1. O-site N near the a-SiO$_2$/a-InGaZnO$_4$ interface, at a depth of 1.3 Å in amorphous InGaZnO$_4$ from interface 1: HSE06 hybrid DFT (remark: one site in one model; a metastable level; this method missed its lab check) E$_t$ − E$_v$ (+1/0), a-InGaZnO$_4$ 1.27 eV